First-principles data

When an O atom (bonded to 1 In, 1 Ga and 1 Zn; to 2 In and 1 Zn without the defect; 1.89 Å from the defect) at an O vacancy (charge +2; the missing O was bonded to 2 In, 1 Ga and 1 Zn; nearest metals Ga at 2.0 Å, Zn at 2.0 Å, In at 2.2 Å, In at 2.7 Å and In at 2.8 Å) in low-density a-InGaZnO$_{4}$ model with ρ = 5.53 g·cm⁻³ is calculated with HSE06 on r2SCAN geometries (remark: such values missed their lab check; a learned potential made the glass), the quadrupole coupling C_Q of ¹⁷O is 5.63 MHz.